crystal & space group & functional & result \\
\hline
Ga6AsP4Sb & P1 & DFT-HSE06 & D$_{calc}$ 4.611 g/cm^3; average nearest-neighbor distance 2.351 Å; a-axis length 6.850 Å; unit-cell edge length b 6.852 Å; unit-cell parameter c 6.928 Å; mean interatomic distance between phosphorus and its 4 nearest neighbouring atoms 2.368 Å \\
SrCaZnS3 & Cmcm & DFT-r2SCAN & D$_{calc}$ 3.430 g/cm^3; average nearest-neighbor distance 2.534 Å; a-axis length 3.977 Å; unit-cell edge length b 13.15 Å; unit-cell parameter c 10.71 Å; mean interatomic distance between strontium and its 6 nearest neighbouring atoms 3.063 Å \\